First-principles data

Lu3H3Te2Se [#156] by vdW-DF-cx → calculated density 9.37 g/cm^3, formation energy with respect to competing phases 35 meV atom⁻¹
CsFeZnP2 [#119] by r2SCAN linear response → magnon bandwidth from linear-response theory 210 meV, paramagnetic Curie temperature θp from linear-response theory -1148 K, spin-wave velocity vsw from linear-response theory 88.2 km s⁻¹
Li4ZrTiN4 [Cm] by HSE → formation energy from the elements -1.2 eV per atom
WB6 [#20] by GGA-PBE → magnetic moment per atom 0.0 μB/atom
MnRhTe [#216] by r2SCAN+rVV10 → volume per atom 19 Å3/atom
NaNiHF2 [#123] by r2SCAN+rVV10 → magnetic moment per atom 0.0 μB/atom
Li5V3O8 [C2] by r²SCAN → largest site-resolved magnetic moment 1.11 Bohr magnetons, magnetisation μ0M 0.17 T, FM stabilisation energy against the most favourable competing order -16 meV per magnetic atom
TlCu2NbS4 [#3] by r2SCAN+rVV10 → magnetic moment per atom 0.0 μB/atom
LiMgN [F-43m] by r²SCAN → calculated density 2.47 g/cm^3, formation energy with respect to competing phases -66 meV atom⁻¹, energy of cohesion 3.47 eV per atom [measured: LiMgN (antifluorite type): density = 2.41 g/cm³]
Li2RuO4 [Pc] by HSE → computed band gap 2.6 eV
BeGaReO6 [#4] by r2SCAN+rVV10 → calculated density 5.18 g/cm^3, formation energy with respect to competing phases 45 meV atom⁻¹, energy of cohesion 5.61 eV per atom
Mg4(CN2)3(N3)2 [R-3m] by r²SCAN → magnetic moment per atom 0.0 μB/atom
RaPbF4 [#129] by r2SCAN+rVV10 → volume per atom 18 Å3/atom
Ta2Be3C4 [#194] by r²SCAN → volume per atom 9 Å3/atom
TiCoP [#62] by GGA-PBE → magnetic moment per atom 0.0 μB/atom
TlRe3Te4Cl2 [#2] by r2SCAN+rVV10 → magnetic moment per atom 0.0 μB/atom